First-principles data

DFT (r2SCAN) predicts that F18Na3Sr2Th3 (space group I-43m) has a magnetic moment per atom of 0.00 μB per atom. DFT (r2SCAN) predicts that NiO4Zn2 (space group P4_122) (gap: HSE06, wavelength: 589, thickness: 500) has a theoretical EP at the smallest direct gap of 0.30 eV. r2SCAN+U gives MgMo2O5 (space group Cmcm) a magnetic moment per atom of 0.00 μB per atom. r2SCAN+rVV10 predicts that pyrite-type CdSe2 (space group Pa-3) has a bulk modulus B0 of 61 GPa. DFT (r2SCAN) gives Ga2Hf2Ru5 (space group P-3m1) a heat of formation of -0.49 eV/atom. DFT (r2SCAN) gives Bi3Sc2Al3O12 (space group Ia-3d) a volume per atom of 12.5 Å³/atom. hybrid DFT (HSE06) gives NbO8ScSi2 (space group I-4m2) a theoretical direct band gap of 4.69 eV and a theoretical band gap including spin-orbit coupling of 4.49 eV. Measurements on MgO5Ti2 (Cmcm) find a band gap of 3.4 eV (pseudobrookite). hybrid DFT (HSE06) predicts that karrooite (MgO5Ti2) (space group Cmcm) has a theoretical direct band gap of 4.54 eV. DFT (r2SCAN) predicts that Sc5Hf2Ta3Os10 (space group Immm) has a bulk modulus B0 of 233 GPa. hybrid DFT (HSE06) gives Si3SeS5 (space group C2/m) a theoretical direct band gap of 3.22 eV and a theoretical band gap including spin-orbit coupling of 3.19 eV. DFT (r2SCAN) gives the (110) face of Ge13Ru4Sm3 (space group Pm-3n) an E_vac − EF of 4.04 eV. r2SCAN+U predicts that pyrochlore Bi2O7Ti2 has a heat of formation of -2.41 eV/atom. r2SCAN+rVV10 gives Bi2MoO9TiZn (space group C2) a magnetic moment per atom of 0.00 μB per atom. vdW-DF-cx predicts that AsBa2 (space group R-3m) has a theoretical density of 3.86 g/cc and a DOS(EF) of 0.612 per eV per atom. DFT (r2SCAN) gives Mo3ReSi8 (space group Pmn2_1) a bulk modulus B0 of 211 GPa. DFT (r2SCAN) gives CuO9V3 (space group P-6c2) (remark: the magnetic order is undecided) a magnetic moment per atom of 0.15 μB per atom.